| Compound | Symmetry | Method | Remark | Formation energy [eV per atom] |
|---|---|---|---|---|
| orthorhombic ordered BeSe0.75S0.25 | Amm2 | RPA@r2SCAN | - | -1.05 |
| rhombohedral Mo2AlC | R-3m | PBEsol | - | -0.14 |
| rhombohedral Y6NbSe12 | R-3 | rMS-RPBEl | doubtful: it includes the strain energy of another functional's geometry | -1.51 |
| Zn5Se4Te | Imm2 | PBEsol | - | -0.60 |
| hexagonal Ga3AsSb2 | P6_3mc | PET-OMat-S (machine-learned potential) | - | -0.17 |
| CsTlCu2Br3Cl | P1 | PBEsol | - | -0.87 |
| rhombohedral Sr2Ir3Rh | R-3m | PET-OMat-S (machine-learned potential) | - | -0.26 |
| hexagonal V4AgAlC2 | P-6m2 | WC | doubtful: it includes the strain energy of another functional's geometry | -0.44 |
| cubic Y3TiO | Pm-3m | OFR2 | doubtful | -1.15 |
| YIr2Ga2 | I4/mmm | r2SCAN | - | -0.80 |
| orthorhombic Cs2Ag2TiSe4 | C222 | MACE-MPA-0 (machine-learned potential) | - | -0.96 |
| MgZn2HgTe4 | Pm | PBEsol | - | -0.42 |
| hexagonal Mg4IrCuGe2 | P-6m2 | PBEsol | - | -0.29 |
| W2VSi6 | Fmmm | HSE06 | doubtful: it includes the strain energy of another functional's geometry | -0.40 |
| trigonal Ge3C | P-3m1 | TPSS | - | 0.52 |
| rhombohedral Zn2Sc3InO8 | R-3m | LDA | doubtful: it includes the strain energy of another functional's geometry | -3.06 |
| tetragonal LiBSe2 | I-42d | HSE06 | - | -0.65 |
| tetragonal Ni2Cu2Sn | I4mm | PBEsol | - | 0.05 |
| TiIrZnAl | F-43m | r2SCAN | - | -0.76 |
| cubic BSbO4 | F-43m | MS0 | - | -1.51 |
| monoclinic HgPb2Cl4 | C2/m | r2SCAN+rVV10+SOC | - | -1.03 |
| orthorhombic Sc2AgCu | Cmcm | HSE06 | - | -0.27 |
| monoclinic KNaZnO2 | C2/c | PBEsol+D3(BJ) | - | -1.52 |
| rhombohedral Zn3MoO6 | R3 | RPA@r2SCAN | - | -1.76 |